{"formula": "amorphous hydrogenated silicon-rich nitride (SiN:H) with 13 atomic percent hydrogen (simulation cell Si52N56H16)", "case": "reaction Si-H + HF → Si-F + H2 of one molecule with one Si-H bond, bond with the minimum transition-state energy among those sampled", "xc": "rev-vdW-DF2 on r²SCAN+rVV10 geometries", "remark": "barely checked against measurements; the glass is a bond-switching model; probably about 0.2 eV too low, to judge by coupled cluster on molecules", "activation barrier (from the molecule's lowest state beside the bond) [eV]": 1.08}
{"formula": "SiO2(101) surface (α-cristobalite) bearing 4.9 OH/nm² as single silanols", "case": "reaction O-SiHCl2* + NH3 → O-SiHCl(NH2)* + HCl (co-reactant's ligand exchange; following O-H* + SiHCl3 → O-SiHCl2* + HCl; the grafted Si is bonded to one O of the surface), A = 1.63 nm² per surface cell", "xc": "ωB97M-V//r²SCAN+rVV10", "remark": "r2SCAN+rVV10 missed its lab check on barriers", "activation barrier (from the adsorbed state) [eV]": 0.50, "transition-state energy (relative to the separated reactants) [eV]": -0.17, "reverse barrier (from the adsorbed state) [eV]": 0.29, "overall barrier (largest rise from any state to a later one, desorption included) [eV]": 0.86}
{"formula": "a-Hf2Si2O5N2", "case": "reaction Si-N + NH3 → Si-NH2 + H-N of one molecule with one Si-N bond, one 1.78 Å bond picked for low TS energy, with 2 O and 2 N on the attacked Si and 1 Si and 3 Hf on the leaving N, whose other bonds make 98°, 112° and 136° with the reacting bond", "xc": "r²SCAN+rVV10", "remark": "barely checked against measurements; a learned potential made the glass; other bonds change too; probably about 0.2 eV too low, to judge by coupled cluster on molecules; the search is unsure in glasses with a metal; the highest of 2 saddles; includes the molecule's move from another atom, where it may react more easily; a higher saddle may lie on the way", "activation barrier (from the molecule's lowest state beside the bond) [eV]": 0.41}
{"formula": "amorphous TiO2 surface bearing 4.1 OH groups per nm²", "case": "reaction O-H* + Hf(NO3)4 → O-Hf(NO3)3* + HNO3, A = 1.46 nm² per cell", "xc": "ωB97M-V//r²SCAN+rVV10", "remark": "r2SCAN+rVV10 missed its lab check on barriers; one patch of a glass that a learned potential made", "activation barrier (from the adsorbed state) [eV]": 0.84, "transition-state energy (relative to the separated reactants) [eV]": -1.01}
{"formula": "(0001)-oriented β-Si3N4 surface exposing 6.0 Si-H sites/nm² and 6.0 NH sites/nm²", "case": "reaction Si-H* + SiMe3(NMe2) → Si-SiMe3* + HNMe2 (SiMe3(NMe2) = (dimethylamino)trimethylsilane), A = 1.50 nm² per cell", "xc": "r²SCAN+rVV10", "remark": "this method missed its lab check on barriers", "activation barrier (from the adsorbed state) [eV]": 2.38, "transition-state energy (relative to the separated reactants) [eV]": 1.81}
{"formula": "H/Ge(001)-(2×1), H-covered everywhere but the reaction site", "case": "reaction SiH2Cl2(g) → SiH2Cl* + Cl* (dissociative adsorption) at the two atoms of one dimer (bare Ge and bare Ge), A = 2.56 nm² per surface cell", "xc": "HSE06-D3(BJ)//r²SCAN+rVV10", "remark": "r2SCAN+rVV10 missed its lab check on barriers", "activation barrier (from the adsorbed state) [eV]": 0.38, "transition-state energy (relative to the separated reactants) [eV]": -0.20, "reverse barrier [eV]": 1.57, "overall barrier (largest rise from any state to a later one) [eV]": 0.38}
{"formula": "clean (111) surface of copper", "case": "reaction 2 C6H5S* → (C6H5S)2 at a full inhibitor layer of benzenethiol (bound by PhSH → C6H5S* + ½ H2; 5.4 per nm²), A = 1.48 nm² per cell", "xc": "r²SCAN+rVV10", "remark": "this method missed its lab check on layers' densities and losses; from a constrained structure, not a true saddle", "activation barrier [eV]": 1.97}
{"formula": "clean cobalt (0001) surface", "case": "reaction MoCl4* → MoCl3* + Cl* (further dissociation; following MoCl5 → MoCl4* + Cl*; the grafted Mo is bonded to seven Co of the surface), A = 0.84 nm² per surface cell", "xc": "r²SCAN+rVV10", "remark": "not checked against measurements", "activation barrier [eV]": 0.26, "reverse barrier [eV]": 0.03, "overall barrier (largest rise from any state to a later one) [eV]": 0.26}
{"formula": "hydroxylated wurtzite ZnO(0001) with 5.6 bridging OH/nm²", "case": "reaction O-H* + Sn(tBu)(NMe2)3 → O-Sn(tBu)(NMe2)2* + HNMe2 (first ligand exchange), A = 1.08 nm² per surface cell", "xc": "RPBE//r²SCAN+rVV10", "remark": "r2SCAN+rVV10 missed its lab check on barriers; the polar slab has an unscreened field", "activation barrier (from the adsorbed state) [eV]": 0.00, "transition-state energy (relative to the separated reactants) [eV]": 0.87, "reverse barrier (from the adsorbed products) [eV]": 0.79, "overall barrier (largest rise from any state to a later one, desorption included) [eV]": 0.87}
{"formula": "a-Si2N2O with mixed termination (1.7 NH2 + 3.4 OH + 3.4 NH per nm²)", "case": "reaction N-H* + SiHCl3 → N-SiHCl2* + HCl, A = 1.18 nm² per cell", "xc": "rev-vdW-DF2//r²SCAN+rVV10", "remark": "r2SCAN+rVV10 missed its lab check on barriers; includes a surface proton's move; its edge-sharing tetrahedra may be unusually reactive; one patch of a glass that a learned potential made; the slab has a lower form", "activation barrier (from the adsorbed state) [eV]": 0.50}
{"formula": "clean (110) surface of molybdenum", "case": "reaction nPrCOOH → C4H7O2* + H* (by C-H scission; nPrCOOH = butanoic acid), A = 1.12 nm² per cell", "xc": "r²SCAN+rVV10", "remark": "this method missed its lab check on barriers", "activation barrier (from the adsorbed state) [eV]": 0.53, "transition-state energy (relative to the separated reactants) [eV]": -1.53}
{"formula": "(2×1) phase of Cl-covered Si(001)", "case": "reaction SiH4(g) + Cl* → SiH3* + HCl(g) (exchange with a surface group; the two bonds swap partners) at a surface Si atom, A = 2.36 nm² per surface cell", "xc": "rev-vdW-DF2//r²SCAN+rVV10", "remark": "not checked against measurements; other bonds change too", "activation barrier (from the adsorbed state) [eV]": 1.78, "transition-state energy (relative to the separated reactants) [eV]": 1.67, "reverse barrier (from the adsorbed products) [eV]": 0.96}